Relaxed structures from a DFT study of these cases:
- an O vacancy with added H near the interface of orthorhombic HfO2(100) on amorphous SiO2
- an O vacancy near the interface of orthorhombic HfO2(100) on amorphous SiO2

They can include metastable forms and reference structures, such as a clean host or a free molecule. Learned potentials proposed many of the starting structures, and made any amorphous part.

A periodic cell (HHf50O173Si37, charge +2, net moment 1 μB), relaxed in r2SCAN:
261
Lattice="11.2608 0 0 0.0512 11.2991 0 0 0 25.829" pbc="T T T"
O 11.148 10.239 0.018
O 6.69 1.087 0.132
O 2.852 6.019 0.164
O 4.916 7.651 0.21
O 9.254 1.914 0.312
O 0.312 6.762 0.326
O 7.218 8.844 0.27
O 4.829 4.13 0.431
O 2.434 10.918 0.38
Hf 2.403 1.841 0.92
Hf 9.062 4.119 0.936
Hf 1.069 4.948 0.906
Hf 3.528 9.282 1.048
Hf 11.236 8.586 1.162
Hf 6.789 10.694 1.232
Hf 5.873 2.788 1.345
Hf 4.605 5.878 1.262
Hf 10.421 0.613 1.416
Hf 8.185 7.385 1.391
O 8.743 10.697 1.748
O 4.215 1.588 1.785
O 10.855 3.694 1.836
O 6.54 6.178 1.868
O 1.835 8.425 1.888
O 0.94 1.095 2.446
O 7.668 3.324 2.418
O 2.017 3.4 2.426
O 5.322 10.062 2.406
O 9.885 7.907 2.542
O 8.851 5.589 2.572
O 4.144 7.896 2.643
O 6.467 1.019 2.715
O 3.239 5.576 2.668
O 10.994 10.192 2.665
O 0.723 6.107 2.952
O 7.473 8.607 3.015
O 3.013 10.675 3.041
O 9.763 1.613 3.12
O 5.291 3.964 3.054
Hf 4.592 0.515 3.583
Hf 0.261 2.841 3.584
Hf 7.019 5.095 3.621
Hf 2.403 7.298 3.584
Hf 9.225 9.665 3.683
Hf 5.619 8.561 3.949
Hf 7.916 1.813 3.993
Hf 3.413 4.055 3.992
Hf 10.262 6.281 3.987
Hf 1.256 10.838 3.961
O 3.471 1.95 4.473
O 10.295 4.217 4.519
O 5.788 6.496 4.482
O 1.242 8.745 4.511
O 8.046 11.051 4.528
O 0.503 1.288 5.024
O 9.519 8.078 5.039
O 5.03 10.323 5.039
O 7.266 3.558 5.053
O 2.724 5.806 5.107
O 1.659 3.536 5.213
O 8.42 5.808 5.197
O 10.653 10.343 5.242
O 6.128 1.304 5.296
O 3.912 8.055 5.26
O 4.635 4.245 5.729
O 0.148 6.506 5.734
O 6.896 8.793 5.709
O 2.431 11.034 5.745
O 9.113 2.017 5.765
Hf 2.293 1.792 6.249
Hf 4.543 6.316 6.242
Hf 0.058 8.599 6.229
Hf 6.806 10.863 6.243
Hf 9.068 4.073 6.252
Hf 8.076 7.392 6.549
Hf 10.327 0.633 6.57
Hf 5.835 2.877 6.628
Hf 1.348 5.109 6.618
Hf 3.63 9.639 6.604
O 6.383 6.207 7.111
O 4.101 1.735 7.216
O 10.884 3.95 7.177
O 1.884 8.536 7.163
O 8.625 10.792 7.151
O 0.826 1.132 7.599
O 9.838 7.936 7.629
O 7.604 3.434 7.702
O 3.128 5.641 7.671
O 5.401 10.207 7.702
O 8.748 5.661 7.818
O 10.991 10.161 7.796
O 6.493 1.159 7.925
O 1.979 3.373 7.915
O 4.242 7.952 7.876
O 0.749 6.246 8.34
O 9.739 1.726 8.435
O 5.239 3.95 8.423
O 7.481 8.509 8.355
O 3.071 10.78 8.387
Hf 2.466 7.385 8.84
Hf 9.155 9.713 8.803
Hf 4.721 0.648 8.925
Hf 0.181 2.875 8.915
Hf 6.912 5.211 8.87
Hf 10.159 6.395 9.145
Hf 1.214 10.801 9.098
Hf 7.891 1.926 9.282
Hf 3.412 4.028 9.303
Hf 5.677 8.671 9.268
O 5.659 6.61 9.683
O 1.24 8.739 9.74
O 10.326 4.365 9.854
O 8.158 11.188 9.908
O 3.521 1.941 9.997
O 0.612 1.214 10.122
O 2.719 5.8 10.218
O 9.561 8.149 10.222
O 10.614 10.366 10.298
O 7.272 3.702 10.37
O 8.38 5.954 10.366
O 5.005 10.431 10.38
O 6.152 1.446 10.558
O 1.6 3.5 10.595
O 3.787 8.18 10.588
O 4.627 4.297 11.042
O 0.093 6.629 11.021
O 6.932 8.931 10.968
O 9.092 2.184 11.124
O 2.216 10.805 11.065
Hf 11.249 8.703 11.339
Hf 4.444 6.369 11.424
Hf 2.167 1.548 11.484
Hf 8.992 4.254 11.473
Hf 10.005 0.457 11.65
Hf 6.811 10.955 11.614
Hf 1.187 5.201 11.786
Hf 8.155 7.509 11.821
Hf 5.911 3.036 12.024
Hf 3.667 9.707 12.032
O 6.357 6.292 12.14
O 10.806 3.93 12.478
O 0.292 1.437 12.643
H 1.798 8.589 12.613
O 8.512 11.032 12.562
O 2.915 5.883 12.749
O 9.82 8.149 12.823
O 3.521 0.731 12.858
O 8.763 5.762 12.95
O 10.997 10.224 12.87
O 6.146 1.251 13.054
O 4.62 7.703 13.127
O 5.311 10.305 13.13
O 1.904 3.203 13.215
O 7.459 3.761 13.175
Si 0.274 2.848 13.418
O 4.499 3.258 13.491
O 7.282 8.183 13.548
Si 6.078 7.154 13.57
O 0.766 5.764 13.746
O 2.515 9.518 13.738
Si 4.885 0.501 13.754
Si 10.278 9.225 13.968
Si 7.812 5.098 14.122
Si 3.163 3.404 14.343
Si 2.247 6.027 14.287
O 6.454 5.92 14.594
O 0.274 8.555 14.729
O 10.991 2.709 14.876
Si 1.833 8.783 15.048
O 2.929 4.806 15.087
O 9.198 9.606 15.096
O 2.53 7.335 15.165
O 4.798 0.668 15.365
O 2.838 2.249 15.424
O 8.714 4.939 15.438
O 0.373 0.311 15.918
Si 11 1.764 16.196
Si 4.098 1.803 16.347
O 9.492 7.329 16.367
O 1.898 9.584 16.446
O 4.993 3.166 16.473
O 9.451 1.545 16.588
Si 9.232 8.92 16.595
Si 9.399 5.748 16.684
O 10.797 5 17.026
Si 0.653 10.454 17.053
O 7.439 3.096 17.217
O 0.536 2.6 17.322
O 10.545 9.594 17.301
O 7.835 9.159 17.415
Si 5.99 3.614 17.682
O 3.679 1.359 17.842
Si 8.614 2.186 17.817
Si 11.032 3.799 18.11
O 6.06 5.187 18.087
O 8.598 5.567 18.053
O 1.06 11.186 18.432
O 7.936 1.003 18.671
O 9.654 3.112 18.657
Si 7.098 8.919 18.881
O 5.525 2.78 18.98
Si 7.309 5.813 18.961
O 5.48 9.065 19.152
Si 4.249 1.849 19.309
O 0.66 4.298 19.33
O 7.32 7.381 19.27
O 1.257 6.883 19.657
O 10.045 0.026 19.794
Si 8.458 0.113 19.915
O 7.828 9.95 19.891
Si 0.37 10.916 19.882
O 4.746 0.55 20.103
O 0.496 9.336 20.087
O 3.273 2.652 20.342
Si 1.155 5.42 20.349
O 3.066 8.726 20.339
O 7.446 5.05 20.368
Si 1.538 8.215 20.544
Si 4.675 8.775 20.558
O 2.63 5.097 20.893
O 0.997 0.444 21.078
O 5.079 4.327 21.162
O 8.112 0.884 21.27
O 5.163 7.416 21.302
Si 3.563 3.895 21.385
O 0.174 5.501 21.64
Si 4.709 0.175 21.683
Si 6.577 4.602 21.652
O 5.045 9.897 21.672
O 1.11 7.904 22.082
O 7.242 3.252 22.218
O 3.282 0.469 22.327
Si 7.289 1.658 22.389
Si 1.702 0.664 22.502
O 5.805 1.033 22.5
O 6.477 5.753 22.795
Si 0.446 6.599 22.802
Si 5.444 7.004 22.847
O 3.379 3.669 22.989
O 1.391 2.135 23.111
O 4.065 6.681 23.621
O 1.251 10.888 23.625
O 10.344 6.769 23.65
O 6.157 8.202 23.711
O 8.113 1.414 23.768
O 1.586 6.173 23.857
Si 2.514 2.845 24.083
Si 2.799 6.939 24.625
O 3.313 1.738 24.934
O 2.62 8.469 25.137
Si 7.895 1.929 25.249
Si 10.124 6.436 25.232
Si 5.855 8.676 25.205
Si 1.14 11.073 25.208
O 1.868 3.574 25.45
O 10.615 4.777 25.482
O 7.396 3.428 25.615
O 5.182 10.101 25.6
O 0.581 1.24 25.745
O 8.581 5.892 25.796
O 9.624 7.986 25.825

A periodic cell (HHf50O173Si37, charge -1), relaxed in r2SCAN:
261
Lattice="11.2608 0 0 0.0512 11.2991 0 0 0 25.829" pbc="T T T"
O 11.155 10.233 0.029
O 6.702 1.08 0.12
O 2.861 6.021 0.184
O 4.923 7.645 0.216
O 9.271 1.907 0.279
O 0.328 6.771 0.324
O 7.229 8.851 0.251
O 4.863 4.157 0.396
O 2.444 10.926 0.383
Hf 2.398 1.852 0.944
Hf 9.067 4.121 0.938
Hf 1.079 4.961 0.955
Hf 3.542 9.31 1.097
Hf 11.249 8.587 1.184
Hf 6.807 10.696 1.243
Hf 5.874 2.8 1.333
Hf 4.618 5.875 1.294
Hf 10.421 0.624 1.43
Hf 8.194 7.394 1.396
O 8.758 10.713 1.726
O 4.225 1.603 1.76
O 10.858 3.684 1.823
O 6.557 6.197 1.859
O 1.847 8.428 1.885
O 0.952 1.098 2.437
O 7.669 3.325 2.394
O 2.014 3.408 2.41
O 5.313 10.056 2.374
O 9.892 7.907 2.543
O 8.862 5.595 2.554
O 4.148 7.886 2.636
O 6.464 1.02 2.7
O 3.22 5.574 2.666
O 10.992 10.2 2.668
O 0.721 6.104 2.934
O 5.292 4.006 3.005
O 7.481 8.647 2.972
O 3.018 10.675 3
O 9.765 1.625 3.101
Hf 4.596 0.521 3.591
Hf 0.266 2.849 3.604
Hf 7.038 5.107 3.629
Hf 2.418 7.306 3.614
Hf 9.244 9.666 3.71
Hf 5.635 8.57 3.949
Hf 7.919 1.816 4.002
Hf 3.423 4.067 4.014
Hf 10.269 6.284 4.008
Hf 1.262 10.844 3.972
O 3.475 1.971 4.424
O 10.291 4.221 4.493
O 5.803 6.505 4.455
O 1.246 8.752 4.493
O 8.069 11.064 4.5
O 0.502 1.296 4.999
O 7.269 3.565 5.03
O 9.529 8.084 5.026
O 5.042 10.325 4.984
O 2.731 5.814 5.107
O 1.663 3.552 5.191
O 8.432 5.813 5.177
O 3.92 8.058 5.223
O 6.152 1.303 5.276
O 10.684 10.343 5.258
O 9.12 2.02 5.742
O 4.657 4.257 5.702
O 0.168 6.515 5.718
O 6.921 8.802 5.653
O 2.454 11.055 5.689
Hf 2.287 1.809 6.257
Hf 9.061 4.075 6.271
Hf 4.556 6.336 6.258
Hf 0.071 8.607 6.27
Hf 6.833 10.867 6.261
Hf 10.313 0.635 6.614
Hf 5.846 2.873 6.642
Hf 8.085 7.418 6.568
Hf 3.623 9.653 6.59
Hf 1.362 5.128 6.65
O 4.118 1.736 7.126
O 10.893 3.982 7.138
O 6.389 6.228 7.092
O 1.903 8.511 7.134
O 8.652 10.766 7.131
O 0.833 1.141 7.564
O 9.871 7.915 7.594
O 5.387 10.204 7.578
O 7.615 3.426 7.692
O 3.151 5.653 7.668
O 8.711 5.662 7.777
O 4.265 7.947 7.814
O 6.505 1.165 7.917
O 1.995 3.388 7.866
O 10.997 10.181 7.859
O 7.519 8.54 8.296
O 3.052 10.792 8.321
O 9.739 1.724 8.403
O 5.246 3.941 8.394
O 0.772 6.236 8.372
Hf 4.72 0.661 8.902
Hf 0.195 2.883 8.918
Hf 6.907 5.198 8.901
Hf 2.532 7.396 8.875
Hf 9.197 9.732 8.899
Hf 10.125 6.342 9.109
Hf 5.702 8.666 9.228
Hf 1.232 10.808 9.187
Hf 3.424 4.037 9.316
Hf 7.918 1.929 9.35
O 10.168 4.261 9.726
O 5.646 6.567 9.655
O 1.274 8.753 9.689
O 3.526 2.003 9.887
O 8.185 11.218 9.857
O 0.631 1.243 10.067
O 9.581 8.111 10.147
O 5.18 10.431 10.116
O 2.777 5.807 10.224
O 7.275 3.715 10.398
O 8.338 5.976 10.36
O 1.583 3.588 10.536
O 3.88 8.203 10.489
O 10.697 10.318 10.493
O 6.125 1.476 10.572
O 6.972 8.909 10.891
O 11.047 6.356 11.01
O 2.442 10.945 11.009
O 4.633 4.283 11.053
O 9.096 2.202 11.183
Hf 0.159 8.354 11.332
Hf 2.201 1.635 11.444
Hf 4.431 6.415 11.437
Hf 9.043 4.299 11.473
Hf 6.639 10.939 11.589
Hf 9.972 0.416 11.784
Hf 8.229 7.606 11.807
Hf 1.307 5.385 11.863
Hf 5.911 3.076 12.103
O 6.364 6.394 12.129
Hf 3.214 9.422 12.221
H 1.315 9.342 12.387
O 0.381 1.597 12.507
O 10.819 4.056 12.515
O 8.347 10.999 12.463
O 9.895 8.491 12.772
O 3.455 1.191 12.949
O 3.126 5.756 12.916
O 5.024 10.415 12.925
O 8.795 5.905 12.976
O 6.078 1.271 13.091
O 4.598 7.787 13.129
O 1.946 3.389 13.233
O 7.492 3.875 13.189
Si 0.345 2.945 13.363
Si 6.087 7.278 13.525
O 7.27 8.331 13.481
O 10.685 10.876 13.473
O 4.622 3.487 13.636
Si 4.737 0.552 13.7
O 0.85 5.918 13.787
Si 7.825 5.224 14.112
Si 10.263 9.465 14.061
O 2.711 9.798 14.128
Si 3.204 3.548 14.368
Si 2.334 6.117 14.356
O 6.495 6.083 14.595
O 11.08 2.693 14.827
O 0.296 8.764 14.753
O 2.899 4.882 15.239
O 2.549 7.445 15.22
Si 1.862 8.916 15.158
O 9.096 9.517 15.188
O 4.731 0.658 15.342
O 2.857 2.365 15.438
O 8.689 5.015 15.465
O 0.449 0.299 15.996
Si 11.079 1.764 16.139
Si 4.089 1.812 16.316
O 9.514 1.573 16.524
O 5.05 3.127 16.519
O 9.564 7.325 16.528
Si 9.404 5.74 16.732
Si 9.204 8.901 16.67
O 1.806 9.494 16.692
O 10.787 4.959 17.051
Si 0.597 10.46 17.154
O 0.585 2.6 17.297
O 7.494 3.062 17.271
O 10.438 9.68 17.409
O 7.782 9.086 17.479
Si 6.035 3.552 17.724
O 3.674 1.367 17.834
Si 8.684 2.126 17.787
Si 11.059 3.752 18.108
O 8.617 5.528 18.116
O 6.083 5.121 18.159
O 0.936 11.266 18.522
O 8.039 0.882 18.585
O 9.709 3.023 18.679
Si 7.06 8.861 18.928
O 5.574 2.701 19.022
Si 7.328 5.765 19.018
O 5.44 9.006 19.174
Si 4.248 1.821 19.299
O 0.662 4.265 19.348
O 7.297 7.331 19.351
O 1.225 6.859 19.669
Si 8.403 0.075 19.932
O 7.748 9.924 19.943
Si 0.318 10.91 19.967
O 10.029 11.236 20.046
O 4.695 0.51 20.111
O 0.501 9.327 20.102
O 3.293 2.65 20.34
O 7.481 5.009 20.433
Si 1.146 5.393 20.36
O 3.046 8.687 20.362
Si 1.517 8.189 20.553
Si 4.649 8.744 20.584
O 2.629 5.089 20.893
O 0.972 0.453 21.131
O 7.949 0.959 21.183
O 5.077 4.352 21.161
O 5.146 7.394 21.331
Si 3.568 3.891 21.386
Si 4.67 0.153 21.695
Si 6.565 4.602 21.696
O 0.181 5.47 21.664
O 5.015 9.876 21.689
O 1.088 7.885 22.089
O 3.253 0.45 22.345
O 7.174 3.252 22.312
Si 7.223 1.654 22.409
Si 1.683 0.674 22.545
O 5.747 1.016 22.533
O 6.473 5.758 22.828
Si 0.451 6.577 22.823
Si 5.433 7.003 22.88
O 3.384 3.66 22.986
O 1.386 2.153 23.132
O 4.058 6.669 23.642
O 1.233 10.888 23.649
O 8.098 1.371 23.748
O 10.345 6.757 23.655
O 6.146 8.211 23.717
O 1.6 6.17 23.867
Si 2.518 2.857 24.106
Si 2.8 6.947 24.659
O 3.316 1.741 24.935
O 2.626 8.479 25.139
Si 7.907 1.917 25.236
Si 10.135 6.437 25.247
Si 5.85 8.68 25.22
Si 1.142 11.073 25.235
O 1.88 3.587 25.463
O 10.63 4.787 25.491
O 7.416 3.42 25.58
O 5.18 10.106 25.595
O 0.584 1.245 25.744
O 8.588 5.894 25.786
O 9.638 7.989 25.824

A periodic cell (HHf50O173Si37, charge +3), relaxed in r2SCAN:
261
Lattice="11.2608 0 0 0.0512 11.2991 0 0 0 25.829" pbc="T T T"
O 9.661 7.966 0.006
O 11.167 10.227 0.042
O 6.702 1.089 0.143
O 2.872 6.001 0.12
O 4.923 7.656 0.235
O 9.264 1.924 0.323
O 0.351 6.767 0.336
O 7.238 8.845 0.271
O 2.469 10.933 0.349
O 4.846 4.166 0.416
Hf 2.375 1.841 0.983
Hf 9.066 4.108 0.972
Hf 1.095 4.972 1.026
Hf 11.261 8.586 1.198
Hf 3.585 9.348 1.152
Hf 6.807 10.7 1.244
Hf 5.869 2.796 1.345
Hf 4.621 5.895 1.3
Hf 10.416 0.613 1.433
Hf 8.191 7.381 1.406
O 8.753 10.7 1.75
O 4.21 1.598 1.79
O 10.867 3.692 1.859
O 6.559 6.18 1.868
O 1.874 8.43 1.875
O 7.657 3.32 2.427
O 5.324 10.051 2.407
O 0.943 1.081 2.456
O 2.007 3.375 2.452
O 9.888 7.903 2.55
O 3.151 5.558 2.606
O 8.854 5.585 2.582
O 6.455 1.023 2.718
O 4.159 7.866 2.668
O 10.997 10.187 2.677
O 0.705 6.118 2.948
O 5.272 4.021 3.018
O 7.48 8.609 3.012
O 3.021 10.659 2.999
O 9.762 1.612 3.124
Hf 4.606 0.518 3.615
Hf 0.244 2.832 3.632
Hf 7.031 5.093 3.646
Hf 2.418 7.292 3.623
Hf 9.233 9.66 3.709
Hf 7.914 1.807 4.017
Hf 3.412 4.056 4
Hf 10.251 6.284 4.02
Hf 5.641 8.55 3.981
Hf 1.259 10.832 3.983
O 3.477 1.957 4.461
O 10.293 4.219 4.528
O 5.794 6.491 4.481
O 1.245 8.743 4.495
O 8.045 11.047 4.528
O 0.503 1.276 5.029
O 5.035 10.314 5.034
O 7.26 3.553 5.054
O 2.737 5.795 5.088
O 9.518 8.075 5.05
O 1.661 3.529 5.218
O 8.425 5.804 5.208
O 10.668 10.336 5.249
O 6.127 1.293 5.297
O 3.913 8.044 5.261
O 4.639 4.236 5.719
O 0.169 6.509 5.727
O 6.902 8.786 5.712
O 2.455 11.034 5.72
O 9.115 2.013 5.764
Hf 2.296 1.79 6.271
Hf 9.061 4.068 6.285
Hf 4.55 6.309 6.267
Hf 0.058 8.596 6.255
Hf 6.809 10.859 6.272
Hf 10.319 0.626 6.599
Hf 1.346 5.101 6.638
Hf 8.077 7.389 6.586
Hf 3.635 9.633 6.619
Hf 5.825 2.867 6.652
O 6.391 6.192 7.109
O 1.894 8.526 7.144
O 4.104 1.724 7.208
O 10.885 3.948 7.176
O 8.63 10.777 7.155
O 0.83 1.121 7.594
O 9.85 7.924 7.635
O 7.602 3.422 7.707
O 3.129 5.633 7.662
O 5.401 10.193 7.692
O 8.749 5.654 7.83
O 10.988 10.159 7.805
O 6.493 1.146 7.936
O 1.976 3.365 7.916
O 4.252 7.937 7.864
O 0.755 6.234 8.337
O 9.735 1.725 8.43
O 5.234 3.941 8.419
O 7.485 8.504 8.358
O 3.068 10.768 8.378
Hf 9.161 9.701 8.84
Hf 0.179 2.869 8.934
Hf 6.917 5.196 8.892
Hf 2.481 7.376 8.852
Hf 4.724 0.626 8.953
Hf 1.215 10.793 9.115
Hf 10.173 6.39 9.169
Hf 7.891 1.916 9.313
Hf 3.413 4 9.324
Hf 5.666 8.665 9.293
O 5.666 6.588 9.677
O 1.225 8.728 9.69
O 10.313 4.351 9.853
O 8.18 11.191 9.922
O 3.507 1.926 9.985
O 0.605 1.208 10.113
O 2.72 5.785 10.218
O 9.579 8.139 10.23
O 10.631 10.347 10.317
O 5.029 10.411 10.35
O 7.271 3.695 10.382
O 8.384 5.95 10.381
O 6.147 1.436 10.578
O 1.596 3.495 10.602
O 3.81 8.157 10.552
O 4.632 4.279 11.037
O 0.088 6.608 11.013
O 6.956 8.919 10.966
O 9.097 2.186 11.134
O 2.195 10.784 11.085
Hf 4.445 6.356 11.415
Hf 0.062 8.696 11.375
Hf 2.158 1.534 11.5
Hf 8.992 4.252 11.489
Hf 6.765 10.938 11.64
Hf 9.986 0.436 11.658
Hf 1.207 5.208 11.805
Hf 8.194 7.516 11.822
Hf 5.897 3.029 12.07
O 6.358 6.321 12.139
Hf 3.535 9.61 12.146
H 1.868 8.332 12.186
O 10.807 3.957 12.5
O 0.285 1.452 12.625
O 8.489 11.02 12.562
O 2.958 5.839 12.767
O 9.856 8.156 12.839
O 3.506 0.826 12.871
O 11.012 10.244 12.875
O 8.758 5.781 12.963
O 6.12 1.244 13.086
O 4.603 7.726 13.108
O 5.262 10.309 13.109
O 1.894 3.23 13.23
O 7.45 3.781 13.19
Si 0.271 2.851 13.42
O 4.506 3.325 13.527
O 7.265 8.233 13.538
Si 6.068 7.187 13.556
O 0.783 5.845 13.734
Si 4.841 0.489 13.766
O 2.658 9.711 13.938
Si 10.325 9.236 13.985
Si 7.801 5.121 14.132
Si 2.27 6.072 14.291
Si 3.153 3.439 14.363
O 6.455 5.971 14.595
O 0.348 8.617 14.73
O 10.979 2.688 14.873
O 2.888 4.832 15.118
O 2.584 7.388 15.14
Si 1.909 8.859 15.086
O 9.227 9.605 15.099
O 4.768 0.657 15.379
O 2.834 2.276 15.437
O 8.693 4.957 15.453
O 0.387 0.293 15.931
Si 11.012 1.748 16.195
Si 4.086 1.803 16.355
O 9.509 7.34 16.375
O 5.006 3.151 16.485
O 9.466 1.532 16.603
Si 9.24 8.931 16.6
O 1.888 9.547 16.556
Si 9.405 5.758 16.686
O 10.799 5.002 17.012
Si 0.648 10.452 17.089
O 7.452 3.09 17.244
O 0.551 2.602 17.307
O 10.524 9.616 17.341
O 7.829 9.158 17.405
Si 5.997 3.601 17.694
Si 8.635 2.182 17.829
O 3.665 1.373 17.859
Si 11.05 3.801 18.092
O 6.065 5.178 18.083
O 8.612 5.587 18.065
O 1.031 11.231 18.453
O 7.965 0.998 18.687
O 9.678 3.118 18.659
Si 7.103 8.931 18.873
O 5.519 2.785 19.003
Si 7.305 5.816 18.952
O 5.491 9.111 19.161
Si 4.233 1.865 19.322
O 0.694 4.316 19.297
O 7.292 7.385 19.255
O 1.269 6.913 19.64
Si 8.464 0.11 19.937
O 10.054 0.052 19.894
O 7.861 9.936 19.889
Si 0.378 10.942 19.907
O 4.707 0.57 20.139
O 0.515 9.362 20.101
Si 1.169 5.443 20.314
O 3.262 2.676 20.361
O 7.442 5.061 20.367
O 3.084 8.745 20.36
Si 1.554 8.234 20.538
Si 4.694 8.814 20.564
O 2.641 5.137 20.883
O 1.047 0.46 21.092
O 5.079 4.337 21.208
O 8.065 0.87 21.283
O 5.2 7.451 21.297
Si 3.553 3.926 21.386
O 0.175 5.511 21.603
Si 4.71 0.203 21.716
Si 6.59 4.612 21.657
O 5.052 9.925 21.698
O 1.121 7.911 22.078
O 7.262 3.27 22.23
O 3.299 0.492 22.413
Si 7.286 1.675 22.403
Si 1.711 0.659 22.529
O 5.792 1.075 22.536
O 6.507 5.776 22.794
Si 0.454 6.596 22.77
Si 5.481 7.029 22.833
O 3.322 3.715 22.994
O 1.381 2.113 23.178
O 4.086 6.7 23.591
O 10.365 6.75 23.647
O 1.249 10.87 23.637
O 6.167 8.217 23.728
O 8.122 1.429 23.777
O 1.6 6.156 23.818
Si 2.49 2.886 24.098
Si 2.814 6.913 24.575
O 3.366 1.837 24.979
Si 10.158 6.423 25.224
O 2.616 8.421 25.167
Si 5.861 8.675 25.224
Si 1.141 11.068 25.217
Si 7.904 1.938 25.258
O 1.847 3.583 25.49
O 10.655 4.784 25.529
O 7.4 3.433 25.634
O 5.185 10.101 25.626
O 0.592 1.237 25.756
O 8.62 5.879 25.803
